DFT results

## an NbOI2-type monolayer of NbOClI (Cl above, I below), relaxed from a polar start
PBEsol results
remark: not checked against measurements
lattice vector length along the metal-oxygen chain axis: 3.862 Å
halogen-bridged-axis lattice constant: 7.110 Å
separation of the two outermost atomic planes: 4.20 Å
metal dimerization d_long − d_short across the halogen bridges: 1.056 Å
in-plane polarization P_2D: 101 pC/m
out-of-plane electrostatic potential difference Δφ, vacuum above minus below: -1.001 V